First-principles data

DFT (r2SCAN) gives an O atom (bonded to 2 In and 2 Zn; 3.43 Å from the defect) at interstitial H (charge +1; as a hydroxyl; nearest metals Zn at 2.4 Å, In at 2.6 Å, In at 2.7 Å, Ga at 2.9 Å and In at 3.4 Å) in amorphous InGaZnO4 of low density (5.53 g/cm³) (remark: such values missed their lab check; a learned potential made the glass; includes a lasting rearrangement of the glass) a ¹⁷O quadrupolar coupling constant C_Q of -1.42 MHz and a ηQ of 0.48. HSE06 on r2SCAN geometries predicts that an O atom (bonded to 1 In and 2 Ga at 1.82 to 2.14 Å) in amorphous indium gallium oxide with an atomic In:Ga ratio of 1:1 (undefected host, quenched structure no. 4) (remark: such values missed their lab check; a learned potential made the glass) has a ¹⁷O quadrupolar coupling constant C_Q of 6.66 MHz. DFT (r2SCAN) gives an O atom (bonded to 3 In and 1 Zn; 3.42 Å from the defect) at interstitial H (charge +1; as a hydroxyl; nearest metals In at 2.6 Å, In at 2.6 Å, Zn at 2.7 Å, Zn at 2.8 Å and Zn at 3.0 Å) in amorphous In-Zn oxide (In:Zn = 2:1) (remark: such values missed their lab check; a learned potential made the glass; includes a lasting rearrangement of the glass) a ¹⁷O quadrupolar coupling constant C_Q of -1.07 MHz and a ηQ of 0.52. DFT (r2SCAN) predicts that an O atom (bonded to 2 In and 1 Ga; 3.67 Å from the defect) at interstitial H (charge -1; as a hydroxyl; nearest metals Ga at 2.4 Å, Zn at 2.5 Å, Zn at 2.5 Å, In at 2.6 Å and Ga at 2.8 Å) in amorphous oxide with a metal composition of In:Ga:Zn = 1:2:1 (remark: such values missed their lab check; a learned potential made the glass; metals trap two of the electrons, and in HSE06 such forms are almost never as stable as charge +1) has a ¹⁷O quadrupolar coupling constant C_Q of 5.41 MHz and a ηQ of 0.26. DFT (r2SCAN) gives an O atom (bonded to 4 In; 3.80 Å from the defect) at interstitial H (charge -1; as a hydroxyl; nearest metals Ga at 2.4 Å, In at 2.6 Å, In at 2.6 Å, Ga at 2.8 Å and In at 2.9 Å) in amorphous indium gallium oxide with an atomic In:Ga ratio of 2:1 (remark: such values missed their lab check; a learned potential made the glass; metals trap two of the electrons, and in HSE06 such forms are almost never as stable as charge +1) a ¹⁷O quadrupolar coupling constant C_Q of 1.76 MHz and a ηQ of 0.63. HSE06 on r2SCAN geometries gives an O atom (bonded to 2 Ga and 1 Zn; 3.74 Å from the defect) at interstitial H (charge -1; as H on metal; nearest metals In at 1.9 Å, In at 2.0 Å, In at 2.7 Å, Zn at 2.9 Å and In at 3.2 Å) in amorphous oxide with a metal composition of In:Ga:Zn = 3:1:1 (remark: such values missed their lab check; a learned potential made the glass; usually not the lowest form at this charge; includes a lasting rearrangement of the glass) a ¹⁷O quadrupolar coupling constant C_Q of 4.51 MHz. r2SCAN with semicore states predicts that an O atom (bonded to 1 In and 2 Zn at 1.86 to 2.04 Å) in amorphous indium zinc oxide with an atomic In:Zn ratio of 5:1 (undefected host, quenched structure no. 2) (remark: such values missed their lab check; a learned potential made the glass) has a ¹⁷O quadrupolar coupling constant C_Q of 4.96 MHz. LAK on r2SCAN geometries gives an O atom (bonded to 2 In and 1 Ga at 1.82 to 2.23 Å) in amorphous oxide with a metal composition of In:Ga:Zn = 2:1:1 (undefected host, quenched structure no. 1) (remark: such values missed their lab check; a learned potential made the glass) a ¹⁷O quadrupolar coupling constant C_Q of 4.07 MHz.